Calculated properties

Within r2SCAN on r2SCAN+rVV10 geometries, a surface Zr atom (bonded to 6 O, and to O of the adsorbate; 1.7 Å below the adsorbate-free surface's top heavy atom) beside intact adsorbed BuOH on hydroxylated ($\bar{1}$11) surface of monoclinic ZrO$_{2}$ with 4.5 bridging OH groups per nm² (0.75 nm⁻² coverage) (remark: a bond of the surface opens) is found to have a Bader charge on Zr in the ground state of 2.65 e and an atoms-in-molecules (AIM) charge on Zr with the core vacancy present and its charge counted of 2.70 e.